Simulation summary

compound, space group, case, observed, functional, remark, result
MgZnS2, Pnma, "(010) surface, 7.3 Å film", -, r2SCAN, "doubtful: the cells may differ in a second way, such as a distortion that only some of them made, so their differences needn't come from the stated change", electron affinity 3.02 eV
germanium dioxide (GeO2), "C2/m, no. 12", -, "GeO2 (rutile, P42/mnm): band gap 4.68 eV", HSE06, -, calculated band gap 4.21 eV
NbSi4C5, "I-4m2, no. 119", "neutral missing C atom (VC) (site 3 of 3), 50-atom cell", -, PBEsol, -, density of states within about 0.4 eV of the Fermi level 0.197 states/eV per atom
Ag2HgSnSe4, Pmn21, "In substituting for Ag, 1 in 8", -, MACE-MPA-0 (machine-learned potential), -, substitution energy -0.44 eV